Simulation summary

Formula  Space group  Method  Bulk modulus [GPa]
PdPtIn2  Cmcm  r²SCAN  126
Hf2GeSiAs2  P-4m2  r²SCAN  127